DFT results

Formula; Case; Functional; Remark; Result
low-cristobalite SiO₂(101) (single-silanol coverage: 4.9 nm⁻²); band of the O-H stretch of weakly hydrogen-bonded OH bonded to Si (2 modes per cell) at the reacting site after the step O-H* + SiPh(OMe)3 → O-SiPh(OMe)2* + MeOH, 1.6 nm² per periodic cell; GGA-PBEsol; "not checked against measurements; the product may have lower forms; rough, from few k-points"; absolute IR intensity A per cell (E ∥ surface, both directions summed) 920 km/mol
(2×1)-reconstructed Si(100) surface with each dimer atom capped by a single H; band of the bend of SiH bonded to three Si (2 modes per cell) at the reacting site after the step Si-H* + HfCp(NMe2)3 → Si-Hf(C5H5)(NMe2)2* + HNMe2, 1.2 nm² per periodic cell; r²SCAN+rVV10; "not checked against measurements; this method's intensities are noisy on Si and Ge, and weak ones by twofold or more; the product may have lower forms"; IR intensity per cell with the field normal to the surface 0.2 km/mol